| Crystal | Space group | Theory | Mean bond length between the Li site and its 3 nearest neighbours [Å] |
|---|---|---|---|
| KLiTl2O2 | Cm | DFT-r2SCAN | 2.016 |